Computed values

Si-rich hydrogenated amorphous silicon nitride (a-SiN:H, 13 at.% H, Si$_{52}$N$_{56}$H$_{16}$ supercell), reaction Si-Si + NH3 → Si-NH2 + H-Si of one molecule with one Si-Si bond, at one 2.36 Å bond picked as typical, with the attacked Si bonded to 1 H, 2 N and 1 Si, and the leaving Si to 3 N and 1 Si at angles of 104°, 107° and 116° to the bond, in the product | r2SCAN+rVV10 (remark: the glass is a bond-switching model) | distance from the attacked Si to the leaving Si: 3.39 Å | distance from the attacked Si to the molecule's N: 1.68 Å | distance from the molecule's N to the transferred H: 2.44 Å | distance from the leaving Si to the transferred H: 1.45 Å